Computed values

CsBiMgBr6 (P312)
functional: r2SCAN+rVV10
electron DOS mass m_de: 2.2 m₀
conduction band effective density of states N_c at room temperature: 7.9e+19 cm^-3
ΔE to next CB: 0.14 eV
hole effective mass m_h*: 14 m₀
valence band DOS mass: 21 m₀
effective density of states in the valence band at room temperature: 2.4e+21 cm^-3

LaTiO3 (R-3c)
functional: r2SCAN+U
electron effective mass m*: 1.50 m₀